Computed values

At the DFT-HSE06 level, ScPdNi4 (F-43m, No. 216) (uniaxial strain ε = +1.5% along [110]) shows a volume of 12.7 Å³ per atom.
At the r2SCAN+D3(BJ) level, SO2 (P2_12_12_1, No. 19) (at a pressure of 8 GPa) shows a theoretical smallest direct gap of 2.586 eV.
At the DFT (LDA) level, ZrWO4 (Pc, No. 7) (remark: doubtful: it includes the strain energy of another functional's geometry) shows a formation energy of -3.09 eV per atom.
At the r2SCAN+rVV10 level, Sn2As2Te5 (P-3m1) (+1% biaxial strain in the (0001) plane) (remark: without LO-TO splitting) shows a highest zone-center phonon frequency of 176 cm⁻¹.
According to DFT-PBEsol, AgCoB (P4/nmm, No. 129) (remark: without LO-TO splitting) has a highest zone-center phonon frequency of 565 cm⁻¹.
At the N12 level, Cd4HgSTe4 (R3m, No. 160) shows a theoretical band gap of 0.00 eV.
According to mBEEF, TiTa4 (R-3m, No. 166) (ε_biax = -3.6% in the (0001) plane) has a density of states within about 0.2 eV of the Fermi level of 1.522 states/eV per atom, an energy relative to the unstrained cell of 37.36 meV/atom and a mean in-plane stress, positive in tension of -9.247 GPa.
According to DFT-HSE06, CaAg2Ge2 (I4/mmm, No. 139) (uniaxial strain ε = +1% along [110]) has a theoretical band gap of 0.00 eV.
According to rVV10, InSiTe3 (C2/m) has a shear modulus (Hill average) of 12.51 GPa, a Young's modulus (Hill average) of 32.35 GPa and a Poisson's ratio (Hill average) of 0.293.
At the MACE-MPA-0 (machine-learned potential) level, Sn2Ge4Se2TeS3 (Cm, No. 8) shows a formation energy of -0.25 eV per atom.
At the mTASK level, Na2AsH (I4mm, No. 107) shows a mean electron effective mass of 0.53 electron masses.
According to PET-OMat-S (machine-learned potential), InGa4Sb5 (Imm2) has a shear modulus (Hill average) of 24.76 GPa, a Young's modulus (Hill average) of 61.84 GPa, a Poisson's ratio (Hill average) of 0.248, a Vickers hardness (empirical estimate) of 3.739 GPa, a longitudinal speed of sound in a polycrystal of 3.726 km/s and a transverse speed of sound in a polycrystal of 2.156 km/s.
According to SCAN, Cs4InF5 (I4) has a theoretical band gap of 3.95 eV.
According to DFT (LDA), Pd3In (Pm-3m) (+1.5% biaxial strain in the (111) plane, other dimensions held) (remark: without LO-TO splitting) has a highest zone-center phonon frequency of 198 cm⁻¹.
At the DFT-PBEsol level, Rb2CdF2Cl2 (I4/mmm) shows a volume of 23.4 Å³ per atom.
According to r2SCAN+D3(BJ)-ATM, NaBaTeF (P4/nmm) (remark: doubtful) has a hole mass (harmonic mean over directions) of 0.805 m_e.
According to DFT-HSE06, BaFeSO (P2_1/m, No. 11) has a formation energy of -1.93 eV per atom.
According to DFT-PBEsol, TiNbAlN (P-6m2) has a formation energy of -1.08 eV per atom.
At the HSE12 level, C15 TiCo2 (Fd-3m, No. 227) shows a density of states within about 0.2 eV of the Fermi level of 0.874 states/eV per atom.
At the DFT-PBEsol level, RhPdZnAl (P4mm, No. 99) (at a pressure of 12 GPa) (remark: without LO-TO splitting) shows a highest zone-center phonon frequency of 364 cm⁻¹.
At the DFT-r2SCAN level, ordered YGa1.5Al1.5 (Pmmm, No. 47) shows a volume of 19.0 Å³ per atom.
At the DFT-PBEsol level, rock-salt AlN (ε_biax = -1% in the (110) plane) shows an energy relative to the unstrained cell of 3.714 meV/atom and a mean in-plane stress, positive in tension of -7.102 GPa.
At the DFT-HSE06 level, La2ScAu (P4mm) (remark: doubtful: it relaxed to a cell whose proportions differ from the given one's by over 8%) shows a density of states within about 0.2 eV of the Fermi level of 0.986 states/eV per atom and a mean Fermi velocity of 3.507 10⁵ m/s.
According to DFT-HSE06, MnPbSeTe (P4mm, No. 99) (remark: not the ground state; doubtful) has a theoretical band gap of 0.26 eV.
At the DFT-r2SCAN level, MgCaZn3O5 (Imm2) shows a static dielectric constant of 8.0.
According to DFT-PBEsol, K2ZnSnTe4 (I-42m, No. 121) has an elastic Debye temperature of 157.3 K.
According to DFT-PBEsol, Sc3In3AlN7 (R3m) has an elastic constant C13 of 100.1 GPa, an elastic constant C33 of 397.6 GPa, an elastic constant C44 of 101.1 GPa, a Poisson's ratio (Hill average) of 0.253, a longitudinal speed of sound in a polycrystal of 7.574 km/s and a transverse speed of sound in a polycrystal of 4.355 km/s.
At the DFT-PBEsol level, Zr4NiGe (I422, No. 97) shows a resistivity at 300 K of 99.4 μΩ cm.
According to PET-MAD-S 1.6 (machine-learned potential), CuSn2As3 (Cc) has a bulk modulus of 59 GPa.
At the r2SCAN-L level, Zn4Pt2GaSi (P-6m2, No. 187) shows a volume of 15.6 Å³ per atom.
According to DFT-HSE06, ZnIn4Sb4S (R3m) has a formation energy of -0.27 eV per atom.
At the mBEEF level, Sc4LiMg (P-1) (remark: doubtful: it includes the strain energy of another functional's geometry) shows an energy of mixing from Sc2Mg and Sc2Li in the Cmcm structure of -3.618 meV/atom.